Simulation summary

crystal	space group	method	magnetic moment [μB/atom]
Li19Cu6Cl17	Cmmm	optB86b-vdW	0.00
Ag(NH3)Br	P21/m	r²SCAN+D4	0.00
BaRhH8	Fm-3m	r2SCAN meta-GGA	0.00
CaGeN2	P212121	DFT-LDA	0.00